With hybrid DFT (HSE06), we obtain for Sr2CrPbO6 (Fm-3m) a maximum site-projected spin moment of 2.206 μB. With LAK, we obtain for Sc5In2GaN8 (Cm) (+1.5% uniaxial strain along [100]) a calculated direct gap Eg,dir of 1.660 eV.